Crystal & Space group & Case & Theory & Average distance between the defect Si atom and 4 neighboring N atoms [angstrom] \\
\hline
wurtzite GaN & P63mc & Si on Ga's site, charge +1, C3v symmetry & RPBE at r²SCAN's lattice & 1.782 \\